r2SCAN gives tetragonal BCHfNi in P4/nmm a N(EF) with SOC of 0.49 per eV per atom and a cohesive energy per atom with spin-orbit coupling (SOC) of 6.78 eV/atom.